DFT results

1. pentatitanium trisilicide [P63/mcm, #193], Cl_i diffusion, HCl/H2 atmosphere with 1 bar of each gas, along the fastest direction [001], extrapolated from the dilute regime assuming no compound forms: r2SCAN+rVV10 + harmonic transition-state theory on rescaled r2SCAN geometries and vibrations (remark: not checked against measurements; one saddle of the network is mostly a move of host atoms, with an assumed prefactor; beyond the dilute limit, so only a formal value) log10 permeability in atoms/(m·s) at 100 °C -11.4, log10 permeability in atoms/(m·s) at 400 °C 1.0, log10 permeability in atoms/(m·s) at 800 °C 6.7
2. cobalt monosilicide [P213, #198], P_i diffusion, P on the Si sublattice in equilibrium, displaced Si ejected, ambient 1 bar PH3 plus 1 bar H2, dilute-limit, compound formation neglected: PBEsol + harmonic transition-state theory on rescaled r2SCAN geometries and vibrations (remark: not checked against measurements; one hop wasn't confirmed by a DFT saddle, so a barrier may be higher; reaching this path from the most stable site may cost more) log10 permeability in atoms/(m·s) at 100 °C -60.5, log10 permeability in atoms/(m·s) at 400 °C -23.3, log10 permeability in atoms/(m·s) at 800 °C -6.0
3. titanium disilicide [Cmcm, #63], P_i diffusion, in its stable configuration P displaces Si and occupies its site, along [001], where diffusion is fastest, PH3 and H2 partial pressures of 1 bar each, dilute limit assumed, compound formation neglected: r2SCAN + harmonic transition-state theory (remark: not checked against measurements; the lowest interstitial has a host atom off its site, which may take a high barrier to reach; in the undisturbed crystal it would dissolve less, bind to vacancies more strongly and perhaps move faster; one saddle of the network is mostly a move of host atoms, with an assumed prefactor; a lower path may have been missed; reaching this path from the most stable site may cost more) log10 permeability in atoms/(m·s) at 100 °C -48.5, log10 permeability in atoms/(m·s) at 400 °C -16.9, log10 permeability in atoms/(m·s) at 800 °C -2.0
4. ruthenium [P63/mmc, #194], Ar_i diffusion, (001) plane, fastest direction, P_Ar = 1 bar, dilute-solution assumption, ignoring compound formation: PBEsol + harmonic transition-state theory on rescaled r2SCAN geometries and vibrations (remark: not checked against measurements; the small cell strains the interstitial, raising its energy; the small cell strains the saddle, raising its energy) log10 permeability in atoms/(m·s) at 100 °C -183.5, log10 permeability in atoms/(m·s) at 400 °C -94.9, log10 permeability in atoms/(m·s) at 800 °C -53.8
5. zirconium carbide [Fm-3m, #225], F_i diffusion, F_C at rest (C ejected), p(F2) = 1 bar, infinite dilution, compound formation suppressed: r2SCAN + harmonic transition-state theory (remark: not checked against measurements; reaching this path from the most stable site may cost more; beyond the dilute limit, so only a formal value) log10 permeability in atoms/(m·s) at 100 °C -13.6, log10 permeability in atoms/(m·s) at 400 °C 0.6, log10 permeability in atoms/(m·s) at 800 °C 7.2
6. tungsten mononitride [Pm-3m, #221], O_i diffusion, O_N at rest (N ejected), p(O2) = 1 bar, infinite dilution, compound formation suppressed: r2SCAN + harmonic transition-state theory (remark: not checked against measurements; the lowest interstitial has a host atom off its site, which may take a high barrier to reach; in the undisturbed crystal it would dissolve less, bind to vacancies much more strongly and perhaps move faster; one hop wasn't confirmed by a DFT saddle, so a barrier may be higher; a lower path may have been missed; reaching this path from the most stable site may cost more; beyond the dilute limit, so only a formal value) log10 permeability in atoms/(m·s) at 100 °C -32.9, log10 permeability in atoms/(m·s) at 400 °C -10.3, log10 permeability in atoms/(m·s) at 800 °C 0.2
7. cobalt aluminide [Pm-3m, #221], P_i diffusion, P2 pressure of 1 bar, dilute limit assumed, compound phases excluded: PBEsol + harmonic transition-state theory on rescaled r2SCAN geometries and vibrations (remark: not checked against measurements; run without spin, though r2SCAN would give the crystal moments; the small cell strains the interstitial, raising its energy; the small cell strains the saddle, raising its energy) log10 permeability in atoms/(m·s) at 100 °C -44.3, log10 permeability in atoms/(m·s) at 400 °C -16.8, log10 permeability in atoms/(m·s) at 800 °C -4.0
8. titanium silicon carbide [P63/mmc, #194], H_i diffusion, over-barrier hopping only, fastest axis, (001) in-plane, in H2 at 1 bar, treated as a dilute solid solution with no compound precipitating: RPBE + harmonic transition-state theory on rescaled r2SCAN geometries and vibrations (remark: not checked against measurements) log10 permeability in atoms/(m·s) at 100 °C 7.6, log10 permeability in atoms/(m·s) at 400 °C 12.7, log10 permeability in atoms/(m·s) at 800 °C 15.1